Computed values

r2SCAN run on CuAl2Se4 (space group I-42m) finished: calculated band gap = 0.0 eV
r2SCAN run on SnZnLa3 (space group C2/m) finished: number of electrons in occupied 5d states per La atom = 2.3, occupied La 5d band centre relative to EF = -1.37 eV, number of electrons in occupied 4f states per La atom = 0.1, occupied La 4f band centre relative to EF = -0.95 eV, number of electrons in occupied 3d states per Zn atom = 9.9, occupied Zn 3d band centre relative to EF = -7.19 eV
r2SCAN run on Ti4La4BaO15 (space group P3c1) finished: ΔE(VB1–VB2) = 0.00 eV
r2SCAN run on Ga2InAg (space group C2/m) finished: interband ε2 at 0.5 eV = 75, interband ε2 at 0.75 eV = 63, interband ε2 at 1 eV = 49, interband ε2 at 1.25 eV = 44, interband ε2 at 1.5 eV = 35, interband ε2 at 2 eV = 27
r2SCAN run on Zn4AuSc (space group P6/mmm) finished: bulk elastic modulus = 103 GPa
r²SCAN+rVV10 run on Ba6Pt2Au (space group P-31m) finished: average Bader volume per Ba atom = 46.7 Å3, average Bader volume per Pt atom = 43.2 Å3, average Bader volume per Au atom = 46.9 Å3
HSE06 run on U3F12·H2O (space group Cm) finished: calculated band gap = 3.2 eV; vs measured: band gap 3.8 eV
r2SCAN run on AuFe2MnN (space group P4/mmm) finished: bulk elastic modulus = 185 GPa
r2SCAN run on InAu6Pd (space group P-6m2) finished: R(450 nm) = 53 %, R(550 nm) = 66 %, R(633 nm) = 72 %, R(650 nm) = 73 %
r2SCAN run on ZrHfCuS4 (space group Imma) finished: average Bader volume per Cu atom = 13.9 Å3, average Bader volume per Hf atom = 12.6 Å3, average Bader volume per Zr atom = 12.9 Å3, average Bader volume per S atom = 24.9 Å3
r2SCAN run on Ca2RhSbO6 (space group P21/c) finished: average electron effective mass = 1.80 m₀
r2SCAN run on Pd2CaNa2O6 (space group C2/m) finished: ΔE(VB1–VB2) = 0.44 eV
r2SCAN run on Ru2YGeP (space group I4mm) finished: number of electrons in occupied 4p states per Ge atom = 2.8, occupied Ge 4p band centre relative to EF = -3.98 eV, number of electrons in occupied 3p states per P atom = 3.4, occupied P 3p band centre relative to EF = -5.10 eV
r2SCAN run on AlAuCu2 (space group Pmmn) finished: width of the hyperbolic region = 0.00 eV, average imaginary part of the interband relative permittivity (800–2500 nm) = 32
r2SCAN run on PdRh4La2As3 (space group P-4m2) finished: density of states at the Fermi level = 0.47 per eV per atom
r2SCAN run on tetragonal double perovskite barium holmium tantalate (remark: 4f levels left out) finished: bandgap pressure coefficient αP = 22.2 meV/GPa, calculated change in band gap per unit volumetric strain = -3.33 eV, calculated volume deformation potential of the minimum direct band gap = -3.50 eV, bulk modulus of elasticity = 150 GPa
r2SCAN run on PdIn6Sn2 (space group Amm2) finished: orbital-resolved DOS at EF for Pd 4d (eV⁻¹ per Pd atom) = 0.18, orbital-resolved DOS at EF for In 5s (eV⁻¹ per In atom) = 0.14, orbital-resolved DOS at EF for In 5p (eV⁻¹ per In atom) = 0.29, orbital-resolved DOS at EF for Sn 5s (eV⁻¹ per Sn atom) = 0.077, orbital-resolved DOS at EF for Sn 5p (eV⁻¹ per Sn atom) = 0.42
HSE06 run on CaSb3O(PO4)3 (space group P21/m) finished: calculated direct gap Eg^dir = 3.23 eV, calculated Eg^SOC = 3.18 eV, calculated lowest direct energy gap with spin–orbit effects = 3.18 eV
r²SCAN+rVV10 run on AmTlTe2 (space group R-3m) finished: number of electrons in occupied 6s states per Tl atom = 1.9, occupied Tl 6s band centre relative to EF = -4.64 eV, number of electrons in occupied 6p states per Tl atom = 1.1, number of electrons in occupied 6d states per Am atom = 2.0, number of electrons in occupied 5f states per Am atom = 6.6, occupied Am 5f band centre relative to EF = -0.64 eV
r2SCAN run on Pt8Ni2Ta (space group C2/m) finished: number of electrons in occupied 5d states per Ta atom = 3.8, occupied Ta 5d band centre relative to EF = -3.99 eV, number of electrons in occupied 3d states per Ni atom = 8.7, occupied Ni 3d band centre relative to EF = -2.02 eV, number of electrons in occupied 5d states per Pt atom = 9.0, occupied Pt 5d band centre relative to EF = -3.68 eV
r2SCAN run on YNi9Cu2 (space group P4/mbm) finished: μ_0M_s = 0.41 T, spin polarization at EF = -42 %
r2SCAN run on CaCu2Ga3 (space group P6/mmm) finished: absolute value of eQV_zz/h at the copper nucleus = 1.75 MHz, frequency of the uppermost Cu NQR line = 0.877 MHz, electric field gradient (EFG) Vzz at gallium nuclei = -4.82 ×10²¹ V/m², (Vxx − Vyy)/Vzz at the Ga site = 0.15, absolute value of eQV_zz/h at the gallium nucleus = 19.9 MHz, frequency of the uppermost Ga NQR line = 10.0 MHz
r²SCAN+rVV10 run on Cs4H2IBr (space group P2/m) finished: ΔE(VB1–VB2) = 0.13 eV
r2SCAN run on Ta4Ti2Ge3C3 (space group C2/c) finished: number of electrons in occupied 3d states per Ti atom = 2.9, occupied Ti 3d band centre relative to EF = -2.84 eV, number of electrons in occupied 5d states per Ta atom = 3.9, occupied Ta 5d band centre relative to EF = -3.71 eV, number of electrons in occupied 4s states per Ge atom = 1.4, occupied Ge 4s band centre relative to EF = -9.18 eV